[r²SCAN] amorphous In-Ga-Zn oxide (In:Ga:Zn = 3:2:1), O atom (bonded to 3 Ga; 2.90 Å from the defect) at an O vacancy holding one H (charge -1; as H on metal; the missing O was bonded to 2 In and 2 Ga; nearest metals Ga at 1.6 Å, In at 2.1 Å, Ga at 2.2 Å, In at 2.8 Å and Zn at 3.4 Å) (remark: such values missed their lab check; a learned potential made the glass; it may ionize in a larger cell; metals trap two of the electrons, and in HSE06 such forms are almost never as stable as charge +1): quadrupole coupling C_Q of ¹⁷O = 6.04 MHz, field-gradient asymmetry η = 0.28
[r2SCAN+rVV10] GaN(10-10) fully covered with Ga–NH2 and N–H groups (one adsorbate per top-layer Ga or N), band of the symmetric N-H stretch of weakly hydrogen-bonded NH2 bonded to Ga (2 modes per cell) at the reacting site before the step N-H* + SiMe3(NMe2) → N-SiMe3* + HNMe2, lateral cell size 1.0 nm² (remark: not checked against measurements): infrared intensity (per cell, field normal to the surface) = 0.0 km/mol
[ωB97M-V//ωB97X-D3(BJ)] gas-phase dissociation Sc(NH2)(NEtMe)2 → Sc(NH2)(NEtMe) + NEtMe (remark: not checked against measurements): bond dissociation energy at 0 K = 3.73 eV
[HSE06] HfO2 (space group Pca2_1), substitutional Mg on the Hf site, N↑ − N↓ equivalent to 1 μB at q = +1 and 0 μB at q = 0, higher-lying local minimum at q = 0 (remark: the same atoms are lower as another defect; from an extrapolated curve; such barriers missed their lab check, and real ones can be far lower): classical capture barrier from the configuration-coordinate curves (hole capture at charge 0) = 0.02 eV, Marcus capture barrier (hole capture at charge 0) = 0.03 eV
[HSE06] amorphous Al2O3 on an amorphous InGaZn4O7 substrate, O atom (bonded to 3 Zn at 1.88 to 2.00 Å and 1 Sn at 2.24 Å; bonded to the added Sn; 6.1 Å into the amorphous InGaZn4O7 from the other interface) at Sn on Zn's site with added H (charge +1; 6.2 Å into the amorphous InGaZn4O7 from the interface) in a stack (remark: one small model of the interface; includes a wider rearrangement of the stack): intrinsic-atomic-orbital (IAO) charge of O (ground state) = -1.25 e
[rev-vdW-DF2] Ir(111) (clean), band of the Al-Cl stretch of Cl bonded to Al (one mode per cell) at the reacting site after the step AlCl3 → AlCl2* + Cl*, lateral cell size 1.0 nm² (remark: such values missed their lab check in r2SCAN+rVV10; the product may have lower forms): harmonic wavenumber = 548 cm-1
[HISS] InGaZnO4 (space group P2/m), Hf on In's site next to interstitial F, with its cations ordered, on the In site with 6 O neighbours at a mean 2.19 Å, net spin 0 μB at charge +2 and 1 μB at charge +1 (remark: the same atoms are lower as another defect; this method missed its lab check): transition level above valence band (+2/+1) = 0.72 eV, transition level below conduction band (+2/+1) = 3.32 eV
[HSE06 on r2SCAN geometries] Si (space group Fd-3m), Ru interstitial at the 30° Shockley partial dislocation, Burgers vector 1/6⟨112⟩, line along ⟨110⟩, glide plane (111), core structure: glide set, with its core atoms paired along the line, one defect per 15.4 Å of line (remark: the same calculation in r2SCAN missed its lab check): binding energy to the dislocation (positive if they attract, charge 0) = 0.41 eV, binding energy to the dislocation (positive if they attract, charge -1) = 0.69 eV
[r2SCAN+rVV10] fluorinated bixbyite Y2O3(111), with 3.1 F per nm², ligand transfer F* + Al(CH3)3 → CH3* + AlF(CH3)2, which hands CH3 to a top Y atom (originally bonded to 3 O and 3 F), 1.94 nm² cell (remark: not checked against measurements): reaction energy (from the separated reactants to the separated products) = 0.88 eV, reaction energy (from the separated reactants to the adsorbed products, before desorption) = -2.03 eV, desorption energy of the gaseous product = 2.91 eV
[r²SCAN] β-Si3N4, Fe at an interstitial site, neutral defect with 2 unpaired electrons (remark: rough, as an atom is too loosely held to be harmonic): on-site force constant of Fe (softest direction) = 1.8 eV/Å², on-site force constant of Fe (intermediate direction) = 1.8 eV/Å², on-site force constant of Fe (stiffest direction) = 2.3 eV/Å²
[HSE06 on r2SCAN geometries] amorphous In-Ga-Zn oxide (In:Ga:Zn = 1:4:1), O atom (bonded to 3 Ga; 3.04 Å from the defect) at an O vacancy holding one H (charge +1; as H on metal; the missing O was bonded to 1 In and 3 Ga; nearest metals Ga at 1.9 Å, Ga at 2.1 Å, Ga at 2.5 Å, In at 2.5 Å and Ga at 3.2 Å) (remark: such values missed their lab check; a learned potential made the glass): quadrupole coupling C_Q of ¹⁷O = 6.31 MHz
[optB86b-vdW] a bilayer of GaSe-type Ga2SSe (S-Ga-Ga-Se from the bottom) on GaS in AbbA CbbC stacking, sites lettered from the bottom, anions in capitals, strained to a common lattice (remark: not checked against measurements): valence band maximum relative to the vacuum above = -5.800 eV, conduction band minimum relative to the vacuum above = -3.892 eV